Compound, Space group, Case, Theory, Remark, Result
Na2UO4, Pbam, "N substituting for O (5-fold site), 3.12% N", HSE06, -, theoretical HOMO-LUMO energy gap ΔEHL 1.942 eV; net spin magnetisation per cell 1 μ_B; maximum atom-resolved spin moment 0.513 μ_B
delafossite copper gallium oxide, R-3m, "point defect Hg(Ga), 14.3% Hg", DSH, doubtful, theoretical HOMO-LUMO energy gap ΔEHL 0.000 eV
ordered InTe0.5Se0.25S0.25, R3m, "point defect Cl(Te) (site 2 of 2), 1 in 8", HSE06+D3(BJ), -, theoretical HOMO-LUMO energy gap ΔEHL 0.000 eV
As4 Ga5 In1 Sb2, P3m1, "point defect As(Ga)^{×} (site 2 of 5), 36-atom cell", PBEsol, -, theoretical HOMO-LUMO energy gap ΔEHL 0.000 eV